DFT results

Q: What does r2SCAN+rVV10 shifted to the HSE06 gap give for AtBaBiSr [R3m]?
A: The refractive index extrapolated to infinite wavelength is 2.67, the optical dielectric constant is 7.12, the refractive index at 589 nm is 3.14, the birefringence in the long-wavelength limit is 0.036, the birefringence value (Δn) at λ = 589 nm is 0.066 and the threshold energy for direct absorption of 1 per micrometer is 1.49 eV.